| Crystal | Space group | Method | E_f [eV atom⁻¹] |
|---|---|---|---|
| MgYNS | P4/mmm, no. 123 | RPA@r2SCAN | -1.65 |